Calculated properties

- Co in No. 225, atomic nitrogen adsorbed on the (111) surface, stepped (332) slab, no reconstruction, step type: B (close-packed, triangular microfacet), terrace width: 11.3 Å, coverage: 1 N per 7.3 Å of step, site: fcc hollow at step, Co coordination: 2 edge + 1 terrace: DFT (PBEsol) magnetic moment of N 0.1 μB
- AlN(10-10), with one OH on each top Al and one H on each top N, band of the N-H stretch of weakly hydrogen-bonded NH bonded to three Al (the lower in wavenumber of 2 such; one mode per cell) at the reacting site after the step O-H* + MoO2Cl2 → O-MoO2Cl* + HCl, 0.9 nm² cell: rev-vdW-DF2 (remark: the product may have lower forms) harmonic wavenumber 3232 cm-1
- Cu in No. 225, ordered alloy with Cr substituting for 1 of 16 Cu atoms, neutral Im-3m Cu$_{15}$Cr cell, [110] uniaxial tensile loading, all other stresses relaxed to zero: r2SCAN meta-GGA strain energy (at 1% tensile strain) 0.5 meV/atom, strain energy (at 2.5% tensile strain) 3.0 meV/atom, strain energy (at 5% tensile strain) 10.1 meV/atom, strain energy (at 6.2% tensile strain) 14.4 meV/atom, strain energy (at 7.5% tensile strain) 18.7 meV/atom, strain energy (at 8.1% tensile strain) 20.9 meV/atom
- β-Si$_{3}$N$_{4}$ in No. 176, Si–H complex (Si$_\text{N}$–H$_\text{i}$), 3-fold Si-coordinated N site, mean distance 1.74 Å, total magnetic moment 0 μB for q = +2 and 1 μB for q = +1, metastable configuration for q = +2: HSE06 hybrid DFT (remark: one charge is never the lowest (negative U); the pair isn't bound at some charges) mass-weighted displacement ΔQ between the charge states (+2/+1) 2.90 amu^½ Å, largest displacement of an atom between the charge states (+2/+1) 0.37 Å